W2S3Se [P21/m, #11] was studied in PET-OMat-S+D3(BJ) (machine-learned potential), where its relative energy vs. Pmm2 ordering equals -0.948 meV atom⁻¹.